r²SCAN+U shifted to the HSE06 gap run on V₅O₉B (#36) finished: long-wavelength refractive index = 2.00, high-frequency dielectric constant ε_∞ = 4.02, refractive index at 589 nm = 2.12, static electronic birefringence = 0.053, birefringence value (Δn) at λ = 589 nm = 0.078, energy at which direct absorption first reaches 1 per micrometre = 2.65 eV
r²SCAN shifted to the HSE06 gap run on Bi2MnGeS6 (R3) finished: long-wavelength refractive index = 3.39, high-frequency dielectric constant ε_∞ = 11.5, refractive index at 589 nm = 3.02, static electronic birefringence = 0.134, birefringence value (Δn) at λ = 589 nm = 0.243, energy at which direct absorption first reaches 1 per micrometre = 1.40 eV
r²SCAN shifted to the HSE06 gap run on BeCdSe₂ (#26) finished: long-wavelength refractive index = 2.44, high-frequency dielectric constant ε_∞ = 5.93, refractive index at 589 nm = 2.58, static electronic birefringence = 0.080, birefringence value (Δn) at λ = 589 nm = 0.084, energy at which direct absorption first reaches 1 per micrometre = 2.69 eV
r²SCAN+U+rVV10 shifted to the HSE06 gap run on ThMnBr₆ (#162) finished: long-wavelength refractive index = 1.91, high-frequency dielectric constant ε_∞ = 3.66, refractive index at 589 nm = 1.97, static electronic birefringence = 0.097, birefringence value (Δn) at λ = 589 nm = 0.107, Abbe number = 24
r²SCAN shifted to the HSE06 gap + spin-orbit coupling run on Pb2Bi2Se5 (P-3m1) finished: long-wavelength refractive index = 4.75, high-frequency dielectric constant ε_∞ = 22.5, refractive index at 589 nm = 5.08, static electronic birefringence = 0.310, birefringence value (Δn) at λ = 589 nm = 0.223, energy at which direct absorption first reaches 1 per micrometre = 0.51 eV
r²SCAN+rVV10 shifted to the HSE06 gap run on YLiCs₂At₆ (#225) finished: long-wavelength refractive index = 2.08, high-frequency dielectric constant ε_∞ = 4.31, refractive index at 589 nm = 2.18, Abbe number = 14, energy at which direct absorption first reaches 1 per micrometre = 3.65 eV, calculated blueshift of the absorption onset from the bandgap = 0.15 eV
r²SCAN shifted to the HSE06 gap run on α-LiUO₆As finished: long-wavelength refractive index = 1.79, high-frequency dielectric constant ε_∞ = 3.21, refractive index at 589 nm = 1.82, static electronic birefringence = 0.074, birefringence value (Δn) at λ = 589 nm = 0.070, Abbe number = 38
r²SCAN shifted to the HSE06 gap run on VCr₂Se₄ (#12) finished: long-wavelength refractive index = 3.29, high-frequency dielectric constant ε_∞ = 10.9, refractive index at 589 nm = 4.13, static electronic birefringence = 0.076, birefringence value (Δn) at λ = 589 nm = 0.597, energy at which direct absorption first reaches 1 per micrometre = 1.59 eV
r²SCAN+rVV10 shifted to the HSE06 gap run on ordered TlBr₀.₂Cl₀.₈ (#166) finished: long-wavelength refractive index = 2.12, high-frequency dielectric constant ε_∞ = 4.49, refractive index at 589 nm = 2.22, static electronic birefringence = 0.002, birefringence value (Δn) at λ = 589 nm = 0.003, Abbe number = 13
r²SCAN shifted to the HSE06 gap run on OsSr₃N₃ (#176) finished: long-wavelength refractive index = 4.00, high-frequency dielectric constant ε_∞ = 16.0, refractive index at 589 nm = 2.01, static electronic birefringence = 0.202, birefringence value (Δn) at λ = 589 nm = 0.540, energy at which direct absorption first reaches 1 per micrometre = 0.38 eV
r²SCAN+rVV10 shifted to the HSE06 gap run on LaCaTlCl₆ (#163) finished: long-wavelength refractive index = 1.72, high-frequency dielectric constant ε_∞ = 2.96, refractive index at 589 nm = 1.75, static electronic birefringence = 0.026, birefringence value (Δn) at λ = 589 nm = 0.027, Abbe number = 37
r²SCAN shifted to the HSE06 gap run on ZnLaPO (#166) finished: long-wavelength refractive index = 2.78, high-frequency dielectric constant ε_∞ = 7.70, refractive index at 589 nm = 3.06, static electronic birefringence = 0.005, birefringence value (Δn) at λ = 589 nm = 0.014, energy at which direct absorption first reaches 1 per micrometre = 2.45 eV